First-principles data

| Crystal | Space group | System | Method | Result |
|---|---|---|---|---|
| monoclinic Tl$_6$Cd$_2$Br$_3$Cl$_7$ | Pm | (21$\bar{1}$) face | r2SCAN+rVV10 | surface energy 0.26 J/m2 |
| monoclinic germanium ditelluride (GeTe$_2$) | P2$_1$/c | - | r2SCAN+rVV10 | bulk modulus 16 GPa |
| hexagonal Ti$_2$Ga$_2$O | P6$_3$/mmc | - | r²SCAN | volume 14.0 Å³/atom |
| orthorhombic CaCu$_2$O$_4$ | Ibam | - | r²SCAN | energy of formation -1.44 eV/atom |
| orthorhombic SmScSeS$_2$ | Pna2$_1$ | - | the study of doping limits (r2SCAN, against HSE06's band edges) | n-type doping limit below the conduction-band bottom 0.27 eV |
| Fe16SnSi15O48 | P1 | - | r2SCAN+U | volume 10.9 Å³/atom |
| tetragonal YHfN$_2$ | I4$_1$/amd | - | r²SCAN | energy of formation -1.91 eV/atom |
| TaNi5Te2 | I4/mmm | - | r2SCAN+rVV10 | exfoliation energy 34.8 meV/Å²; exfoliation energy without the dispersion term 10.7 meV/Å² |
| rhombohedral InAlAs$_2$ | R3m | - | HSE06 | calculated least direct gap 1.33 eV; calculated band gap with spin-orbit coupling 1.21 eV |
| hexagonal YPt$_2$B | P6$_2$22 | (10$\bar{1}$1) face | r²SCAN | work function 3.11 eV |
| trigonal Zr$_6$Al$_6$Sn$_2$C$_9$ | P$\bar{3}$m1 | - | r2SCAN+rVV10 | energy of formation -0.61 eV/atom |
| tetragonal Ce$_7$In$_3$O$_2$ | I4/mmm | (001) face | PET-MAD | adsorption energy of whole N2 by a learned potential, which relaxed the structures -1.17 eV |
| Ti3Sn2O8 | R32 | - | r²SCAN | energy of formation -2.67 eV/atom |
| Sr3SbBr3 | Pm-3m | (210) surface | r²SCAN | surface energy 0.40 J/m2 |
| Sn2(AsO4)(PO4)(OH)2·2H2O | P1 | - | r2SCAN+rVV10 | electron self-trapping energy 0.44 eV; depth of the self-trapped electron's level 2.62 eV |
| orthorhombic barium digermanate (BaGe$_2$O$_5$) | Cmce | - | an optimally tuned hybrid (PBE-based) | tuned share of exact exchange at short range 28.5 %; spread of the Wannier function that it's tuned on 0.83 Å² |